Simulation summary

formula, case, theory, remark, result
amorphous InGaZnO_x (In/Ga/Zn molar ratio 10/1/1), metal with a share of the trapped electrons at an O vacancy holding one H (charge -1; with two electrons trapped on metals), r2SCAN ΔSCF, not checked against measurements; a learned potential made the glass; most sites may ionize in a larger cell; some sites aren't minima in HSE06; some sites include a lasting rearrangement of the glass; most sites are probably less stable than at charge +1, scatter (1σ) of the core-level Ga 2p binding-energy shift (over 7 sites where that is Ga) 0.22 eV; scatter (1σ) of the core-level In 3d binding-energy shift (over 33 sites where that is In) 0.24 eV
amorphous In-Ga-Zn oxide (In:Ga:Zn = 4:1:1), nearest metal to an H on metal at an O vacancy holding one H (charge -1; with two electrons trapped on metals), LAK ΔSCF on r2SCAN geometries, not checked against measurements; a learned potential made the glass; most sites may ionize in a larger cell; some sites aren't minima in HSE06; most sites are probably less stable than at charge +1, scatter (1σ) of the core-level Ga 2p binding-energy shift (over 4 sites where that is Ga) 0.08 eV
amorphous InGaZnO_x (In/Ga/Zn molar ratio 2/3/1), metal with a share of the trapped electrons at interstitial H (charge -1; with two electrons trapped on metals), LAK ΔSCF on r2SCAN geometries, not checked against measurements; a learned potential made the glass; some sites may ionize in a larger cell; some sites aren't minima in HSE06; most sites include a lasting rearrangement of the glass; most sites are probably less stable than at charge +1, scatter (1σ) of the core-level Ga 2p binding-energy shift (over 20 sites where that is Ga) 0.28 eV